When TaCu [Pm-3m] is calculated with r2SCAN+SOC, the average DOS within approximately ±0.2 eV of the Fermi level is 0.349 states/eV per atom.
We ran LAK on TiRu2MoN4 [P-3m1] (external pressure of 6 GPa) and found that its average DOS within approximately ±0.2 eV of the Fermi level is 0.827 states/eV per atom.
We ran hybrid DFT (HSE06) on NbS [P-6m2] ((0001) biaxial strain, ε = +0.75%) and found that its average DOS within approximately ±0.2 eV of the Fermi level is 0.521 states/eV per atom, its mean Fermi velocity ⟨v_F⟩ is 6.685 10⁵ m/s, its strain-induced change in total energy is 1.944 meV atom⁻¹ and its average in-plane stress (tensile positive) is 2.599 GPa.
When Co2Cu3In5 [P3m1] (at 12 GPa) is calculated with DFT (r2SCAN), the average DOS within approximately ±0.2 eV of the Fermi level is 0.458 states/eV per atom, the spin polarization near E_F is -23.10 % and the maximum site-projected spin moment is 1.367 μB.
When TaNbPd6 [P-6m2] ((11-20) biaxial strain, ε = +2%) is calculated with optB88-vdW, the average DOS within approximately ±0.2 eV of the Fermi level is 0.514 states/eV per atom.
When Ca2YSe3 [P-3m1] is calculated with HISS, the average DOS within approximately ±0.2 eV of the Fermi level is 0.214 states/eV per atom, the arithmetic mean of the Voigt and Reuss shear moduli is 41.46 GPa, the Young's modulus (Voigt–Reuss–Hill average) is 101.8 GPa, the c11 is 114.9 GPa, the c12 is 30.79 GPa and the c13 is 40.75 GPa.
We ran DFT (LDA) on Ti3Fe2Pd [P4/mmm] and found that its average DOS within approximately ±0.2 eV of the Fermi level is 0.729 states/eV per atom.
We ran DFT (PBEsol) on Hf5RhRu4 [P4/mmm] ((001) biaxial strain, ε = +1%) (remark: doubtful) and found that its average DOS within approximately ±0.2 eV of the Fermi level is 0.383 states/eV per atom.
When Cu5Li4 [I4/mmm] is calculated with DFT (PBEsol) (remark: doubtful), the average DOS within approximately ±0.2 eV of the Fermi level is 0.340 states/eV per atom.
When Hf2CoPd3Ge3 [Amm2] (in the unit cell of Ti2CoPd3Ge3) is calculated with SOGGA, the average DOS within approximately ±0.2 eV of the Fermi level is 0.639 states/eV per atom, the spin polarization near E_F is -12.40 % and the maximum site-projected spin moment is 0.774 μB.
We ran rev-vdW-DF2 on TiSn2S2Te2Se2 [C2/m] ((100) biaxial strain, ε = -1%) (remark: doubtful) and found that its average DOS within approximately ±0.2 eV of the Fermi level is 0.354 states/eV per atom.
When TiRu3Al5 [Imm2] is calculated with DFT (PBEsol), the average DOS within approximately ±0.2 eV of the Fermi level is 0.440 states/eV per atom.